Be3 Ga2 Nb3 (Cmcm), (010) facet / DFT (r2SCAN) / surface energy γ 2.46 J m-2
In2 S1 Sn1 (I-42d) / r²SCAN+rVV10 / ρ 5.16 g/cm^3 / energy relative to competing phases 80 meV per atom / atomisation energy per atom 3.22 eV per atom / N(EF) 0.00 per eV per atom